Computed values

With r2SCAN, we obtain for YPt6Al (P4/mmm) an ωp of 4.24 eV, a Fermi velocity vF (rms) of 3.98 ×10⁵ m/s, a bulk resistivity × electron mean free path of 12.5 ×10⁻¹⁶ Ω m², a minimum unscreened plasma frequency of 3.96 eV, a maximum Drude plasma frequency of 4.38 eV and a resistivity–mean free path product along the best axis of 11.8 ×10⁻¹⁶ Ω m².
With r2SCAN, we obtain for Cu5Au3Zn3 (Cm) an ωp of 6.47 eV, a Fermi velocity vF (rms) of 9.36 ×10⁵ m/s, a bulk resistivity × electron mean free path of 11.5 ×10⁻¹⁶ Ω m², a minimum unscreened plasma frequency of 5.33 eV, a maximum Drude plasma frequency of 7.37 eV and a resistivity–mean free path product along the best axis of 8.88 ×10⁻¹⁶ Ω m².
Calculations on Mn6Co5Ge (Cmmm) with r2SCAN yield an ωp of 3.12 eV, a Fermi velocity vF (rms) of 2.87 ×10⁵ m/s, a bulk resistivity × electron mean free path of 17.5 ×10⁻¹⁶ Ω m², a minimum unscreened plasma frequency of 3.03 eV, a maximum Drude plasma frequency of 3.18 eV and a resistivity–mean free path product along the best axis of 16.1 ×10⁻¹⁶ Ω m².
Calculations on CaPt4Ge12 (Im-3) with r2SCAN yield an ωp of 3.49 eV, a Fermi velocity vF (rms) of 4.30 ×10⁵ m/s and a bulk resistivity × electron mean free path of 19.3 ×10⁻¹⁶ Ω m².
With r2SCAN, we obtain for VFe4Ga (C2/m) an ωp of 3.68 eV, a Fermi velocity vF (rms) of 3.29 ×10⁵ m/s, a bulk resistivity × electron mean free path of 14.0 ×10⁻¹⁶ Ω m², a minimum unscreened plasma frequency of 3.28 eV, a maximum Drude plasma frequency of 4.05 eV and a resistivity–mean free path product along the best axis of 12.4 ×10⁻¹⁶ Ω m².
With r2SCAN, we obtain for ZrTiFe (Imma) an ωp of 2.80 eV, a Fermi velocity vF (rms) of 3.21 ×10⁵ m/s, a bulk resistivity × electron mean free path of 21.5 ×10⁻¹⁶ Ω m², a minimum unscreened plasma frequency of 2.38 eV, a maximum Drude plasma frequency of 3.27 eV and a resistivity–mean free path product along the best axis of 16.1 ×10⁻¹⁶ Ω m².
Calculations on Mg2Ga9Sn (P4/mmm) with r2SCAN yield an ωp of 8.31 eV, a Fermi velocity vF (rms) of 11.6 ×10⁵ m/s, a bulk resistivity × electron mean free path of 8.71 ×10⁻¹⁶ Ω m², a minimum unscreened plasma frequency of 7.74 eV, a maximum Drude plasma frequency of 8.58 eV and a resistivity–mean free path product along the best axis of 8.24 ×10⁻¹⁶ Ω m².
With r2SCAN, we obtain for Pd8Al2Te (C2/m) an ωp of 4.56 eV, a Fermi velocity vF (rms) of 5.43 ×10⁵ m/s, a bulk resistivity × electron mean free path of 13.7 ×10⁻¹⁶ Ω m², a minimum unscreened plasma frequency of 3.69 eV, a maximum Drude plasma frequency of 5.01 eV and a resistivity–mean free path product along the best axis of 11.8 ×10⁻¹⁶ Ω m².
With r2SCAN, we obtain for Ca6Ag5Sb (Immm) an ωp of 3.54 eV, a Fermi velocity vF (rms) of 5.18 ×10⁵ m/s, a bulk resistivity × electron mean free path of 22.0 ×10⁻¹⁶ Ω m², a minimum unscreened plasma frequency of 2.84 eV, a maximum Drude plasma frequency of 3.92 eV and a resistivity–mean free path product along the best axis of 18.4 ×10⁻¹⁶ Ω m².
Calculations on Sr2Au4In3Bi (P-4m2) with r2SCAN yield an ωp of 4.41 eV, a Fermi velocity vF (rms) of 6.38 ×10⁵ m/s, a bulk resistivity × electron mean free path of 17.0 ×10⁻¹⁶ Ω m², a minimum unscreened plasma frequency of 2.69 eV, a maximum Drude plasma frequency of 5.05 eV and a resistivity–mean free path product along the best axis of 13.2 ×10⁻¹⁶ Ω m².
With r2SCAN, we obtain for Rh2CuGa (P4/mmm) an ωp of 4.77 eV, a Fermi velocity vF (rms) of 3.20 ×10⁵ m/s, a bulk resistivity × electron mean free path of 8.21 ×10⁻¹⁶ Ω m², a minimum unscreened plasma frequency of 4.62 eV, a maximum Drude plasma frequency of 5.06 eV and a resistivity–mean free path product along the best axis of 7.32 ×10⁻¹⁶ Ω m².
Calculations on W2AlB2 (P4/mbm) with r2SCAN yield an ωp of 4.59 eV, a Fermi velocity vF (rms) of 4.95 ×10⁵ m/s, a bulk resistivity × electron mean free path of 13.0 ×10⁻¹⁶ Ω m², a minimum unscreened plasma frequency of 3.78 eV, a maximum Drude plasma frequency of 5.89 eV and a resistivity–mean free path product along the best axis of 8.38 ×10⁻¹⁶ Ω m².
With r2SCAN, we obtain for BaNiIr2 (R-3m) an ωp of 2.87 eV, a Fermi velocity vF (rms) of 3.50 ×10⁵ m/s, a bulk resistivity × electron mean free path of 23.4 ×10⁻¹⁶ Ω m², a minimum unscreened plasma frequency of 0.43 eV, a maximum Drude plasma frequency of 3.50 eV and a resistivity–mean free path product along the best axis of 15.7 ×10⁻¹⁶ Ω m².
Calculations on CrZn2Ga (P4/mmm) with r2SCAN yield an ωp of 4.16 eV, a Fermi velocity vF (rms) of 5.86 ×10⁵ m/s, a bulk resistivity × electron mean free path of 17.6 ×10⁻¹⁶ Ω m², a minimum unscreened plasma frequency of 4.01 eV, a maximum Drude plasma frequency of 4.24 eV and a resistivity–mean free path product along the best axis of 16.7 ×10⁻¹⁶ Ω m².
With r2SCAN, we obtain for Y2Co2In2C (C2/m) an ωp of 2.20 eV, a Fermi velocity vF (rms) of 2.80 ×10⁵ m/s, a bulk resistivity × electron mean free path of 30.9 ×10⁻¹⁶ Ω m², a minimum unscreened plasma frequency of 1.38 eV, a maximum Drude plasma frequency of 2.55 eV and a resistivity–mean free path product along the best axis of 23.6 ×10⁻¹⁶ Ω m².
Calculations on MgNiIr2 (Cm) with r2SCAN yield an ωp of 4.44 eV, a Fermi velocity vF (rms) of 4.21 ×10⁵ m/s, a bulk resistivity × electron mean free path of 11.3 ×10⁻¹⁶ Ω m², a minimum unscreened plasma frequency of 3.29 eV, a maximum Drude plasma frequency of 5.78 eV and a resistivity–mean free path product along the best axis of 7.36 ×10⁻¹⁶ Ω m².